Simulation summary

compound & system & functional & remark & result \\
\hline
low-cristobalite SiO₂ (101) facet carrying trimethylsilyloxy groups at 2.4/nm² and OH at 2.4/nm² & C atom (in C5H10O2; bonded to 3 H and C; one of 3 alike) of reacted tBuCOOH (turned into C6H13O2 (with CH3 from the slab, on Si)), 0.61 nm⁻² coverage & r2SCAN+rVV10 & one of several forms of this termination; other products may be lower & bond length C-H 1.09 Å; bond length C-C 1.53 Å; height above the adsorbate-free surface's top heavy atom 2.0 Å \\
F/Si(100)-(2×1) (1 ML, one F per dimer atom) & C atom (in CH3AlCl; bonded to 3 H and Al) of reacted AlMe2Cl (split into CH3AlClF (with F from the slab, on F) and CH3 (on Si)), 0.85 nm⁻² coverage & r2SCAN+rVV10 & other products may be lower & bond length C-H 1.09 Å; bond length C-Al 1.92 Å; height above the adsorbate-free surface's top heavy atom 2.4 Å \\
hydroxylated m-HfO₂(-111) with terminal and bridging OH coverages of 2.3 and 2.3 nm⁻² & C atom (in C7H11HfN; bonded to H, 2 C and Hf; one of 5 alike) of the adsorbed product of the step O-H* + O-Hf(C5H5)(NMe2)2* → (O)2Hf(C5H5)(NMe2)* + HNMe2 (earlier: HfCp(NMe2)3 binds at O-H and loses NMe2 as HNMe2), 0.76 nm⁻² coverage & r2SCAN+rVV10 & the product may have lower forms & bond length C-H 1.08 Å; shortest bond length C-C 1.41 Å; longest bond length C-C 1.42 Å; bond length C-Hf 2.56 Å; height above the adsorbate-free surface's top heavy atom 1.9 Å \\
Ru(0001), with a quarter layer of O in hcp hollows (2×2) & C atom (bonded to H, C and S, and to Ru of the surface) of intact adsorbed thiophene, coverage 0.99 per nm² & r2SCAN+rVV10 & partly dissociated, with a bond stretched by over 18%; a bond of the surface opens & bond length C-H 1.09 Å; bond length C-C 1.46 Å; bond length C-S 1.80 Å; bond length C-Ru (to the surface) 2.16 Å; height above the adsorbate-free surface's top heavy atom 0.9 Å \\
hydroxylated α-Al₂O₃(0001) slab carrying 15.3 bridging OH groups per square nanometer of surface & C atom (in C13H17HfO; bonded to H, 2 C and Hf; C-C 1.41 to 1.42 Å, C-Hf 2.55 Å; one of 4 alike) of the adsorbed product of the step O-H* + Hf(MeCp)2Me(OMe) → O-Hf(MeCp)2(OMe)* + CH4, 0.73 nm⁻² coverage & r2SCAN+rVV10 & the product may have lower forms & bond length C-H 1.08 Å; height above the adsorbate-free surface's top heavy atom 4.2 Å \\
uncovered (110) face of molybdenum & C atom (bonded to 2 H and 2 C; 4.2 Å above the adsorbate-free surface's top heavy atom) of intact adsorbed HexSH, 0.89 nm⁻² coverage & r2SCAN+rVV10 & at best metastable, as a reacted form is lower & bond length C-H 1.10 Å; bond length C-C 1.52 Å \\
NH₂/NH-terminated a-Si₃N₄ (4.3 NH₂ nm⁻², 4.3 NH nm⁻²) & C atom (bonded to 3 H and N; one of 8 alike) of intact adsorbed Mo(NMe2)4, 0.86 nm⁻² coverage & r2SCAN+rVV10 & one small patch, and a learned potential made the glass; the surface is metastable, as it has a lower form; partly dissociated, with a bond stretched by over 18%; a bond of the surface opens & bond length C-H 1.09 Å; bond length C-N 1.48 Å; height above the adsorbate-free surface's top heavy atom 0.8 Å \\
amorphous InGaZnO4 with 6.9 OH per nm² & C atom (bonded to 3 H and N; one of 2 alike) of intact adsorbed HNMe2, coverage 0.86 per nm² & r2SCAN+rVV10 & one small patch, and a learned potential made the glass; the surface is metastable, as it has a lower form & bond length C-H 1.09 Å; bond length C-N 1.47 Å; height above the adsorbate-free surface's top heavy atom 0.2 Å \\
hydroxylated (-111) face of monoclinic-phase ZrO₂ bearing 4.5 bridging OH groups per square nanometer & C atom (in C7H12NOZr; bonded to 3 H and N; one of 2 alike) of the adsorbed product of the step O-Zr(C5H5)(NMe2)2* + H2O → O-Zr(C5H5)(NMe2)(OH)* + HNMe2 (earlier: ZrCp(NMe2)3 binds at O-H and loses NMe2 as HNMe2), 0.75 nm⁻² coverage & r2SCAN+rVV10 & the product may have lower forms & bond length C-H 1.10 Å; bond length C-N 1.47 Å; height above the adsorbate-free surface's top heavy atom 1.4 Å \\
uncovered (0001) face of cobalt & C atom (in C2H5S; bonded to 3 H and C) of reacted EtSH (split into C2H5S (on Co) and H (on Co)), 1.19 nm⁻² coverage & r2SCAN+rVV10 & other products may be lower & bond length C-H 1.09 Å; bond length C-C 1.51 Å; height above the adsorbate-free surface's top heavy atom 3.5 Å \\